Simulation summary

[PBEsol+D3(BJ)] KLiTlSb (R3m): formation energy = -0.38 eV/atom
[r2SCAN] TiMoGe2Si2 (F222): formation energy = -0.30 eV/atom